First-principles data

crystal  case  theory  remark  result
Ga-Zn-O in the amorphous phase (Ga:Zn at. ratio 5:1)  Ga atom (bonded to 4 O; 3.98 Å from the defect) at interstitial H (charge -1; as a hydroxyl; nearest metals Ga at 2.3 Å, Ga at 2.4 Å, Ga at 2.4 Å, Zn at 2.7 Å and Ga at 3.1 Å)  r2SCAN meta-GGA  such values missed their lab check; a learned potential made the glass; metals trap two of the electrons; includes a lasting rearrangement of the glass; the sign means little, as η is near 1  C_Q (e²qQ/h) of ⁷¹Ga 16.1 MHz; electric-field-gradient (EFG) asymmetry η 0.93
amorphous indium gallium zinc oxide with an atomic ratio of In:Ga:Zn = 2:1:1  Ga atom (bonded to 4 O; to 5 O without the defect; 2.17 Å from the defect) at an O vacancy (charge 0; the missing O was bonded to 2 In, 1 Ga and 1 Zn; nearest metals Ga at 2.2 Å, Zn at 2.2 Å, In at 2.3 Å, In at 2.6 Å and In at 3.0 Å)  LAK on r2SCAN geometries  such values missed their lab check; a learned potential made the glass; includes a lasting rearrangement of the glass  C_Q (e²qQ/h) of ⁷¹Ga 14.5 MHz
In-Ga-O in the amorphous phase (In:Ga at. ratio 2:1)  Ga atom (bonded to 5 O; 3.60 Å from the defect) at an O vacancy (charge +2; the missing O was bonded to 2 In and 1 Ga; nearest metals Ga at 2.0 Å, In at 2.0 Å, In at 2.5 Å, In at 3.4 Å and In at 3.4 Å)  LAK on r2SCAN geometries  such values missed their lab check; a learned potential made the glass  C_Q (e²qQ/h) of ⁷¹Ga 14.9 MHz
In-Ga-O in the amorphous phase (In:Ga at. ratio 1:2)  Ga atom (bonded to 5 O at 1.85 to 2.10 Å), undefected host, quenched structure no. 7  r2SCAN with semicore states  such values missed their lab check; a learned potential made the glass  C_Q (e²qQ/h) of ⁷¹Ga -31.2 MHz